{"compound": "sinoite (Si2N2O)", "system": "complex formed by a H interstitial and a N-on-O antisite (H_i–N_O), charge -1, spin 1/2, about Cs symmetry, nucleus: N with 3 Si at 1.70 to 1.77 Å, 1.77 Å from the atom with the most spin, mean of 2 alike", "method": "r2SCAN on HSE06 geometries", "remark": "this charge is never the stable one", "quadrupole coupling eQVzz/h of ¹⁴N [MHz]": -2.19, "net spin on the atom (in its Voronoi cell) [electrons]": 0.049}
{"compound": "GaN", "system": "complex formed by a F interstitial and a substitutional P impurity at the N site (F_i–P_N), charge 0, spin 1/2, about Cs symmetry, nucleus: N with 4 Ga at 1.93 to 1.98 Å, 3.19 Å from the atom with the most spin", "method": "r2SCAN on HSE06 geometries", "remark": "this charge is never the stable one; the sign means little, as η is near 1", "quadrupole coupling eQVzz/h of ¹⁴N [MHz]": -0.36}
{"compound": "beta-Si3N4", "space_group": "P63/m", "system": "Cr on Si's site, charge -2, spin 2, about Cs symmetry, nucleus: N with 2 Si at 1.66 Å and 1 Cr at 1.96 Å, 1.96 Å from the atom with the most spin", "method": "DD-PBE0 on HSE06 geometries", "remark": "the sign means little, as η is near 1", "quadrupole coupling eQVzz/h of ¹⁴N [MHz]": -1.42}